compound; space group; system; functional; remark; result
Rh vacancy on the Rh/Si-terminated (100) surface of B20 RhSi; -; ideal cut, lowest-energy termination; DFT-r2SCAN; not checked against measurements; effective formation energy at 300 °C relative to the stoichiometric bulk crystal 1.09 eV
orthorhombic ZrSi; Cmcm, no. 63; native silicon interstitial; DFT-r2SCAN; not checked against measurements; effective defect formation energy in the stoichiometric compound at 300 °C 4.68 eV
tetragonal ZrAl₃; I4/mmm, no. 139; native aluminum interstitial, D023 structure; DFT-r2SCAN; not checked against measurements; effective defect formation energy in the stoichiometric compound at 300 °C 2.26 eV
the Lu vacancy on Lu/Si-terminated CrB-type LuSi(001); -; ideal cut; DFT-PBEsol; "not checked against measurements; this ideal face wouldn't be stable in equilibrium"; effective formation energy at 300 °C relative to the stoichiometric bulk crystal 1.06 eV
adsorbed titanium atom on the Si/Ti-terminated (130) facet of TiSi₂ in the C49 structure; -; ideal cut, lowest-energy termination; DFT-PBEsol; "not checked against measurements; its lowest form is Ti on Si's site plus Si adatom; may include the magnetism of the slab's underside; uses lower magnetic states in which it wasn't relaxed; this ideal face wouldn't be stable in equilibrium"; effective formation energy at 300 °C relative to the stoichiometric bulk crystal 1.54 eV
silicon adatom on the mixed palladium–silicon termination of Fe₂P-type Pd₂Si(112̄1); -; top atoms shifted to the lowest form found in the cut's own cell; RPBE; "not checked against measurements; the crystal distorts easily, so it may depend on the cell"; effective formation energy at 300 °C relative to the stoichiometric bulk crystal 0.74 eV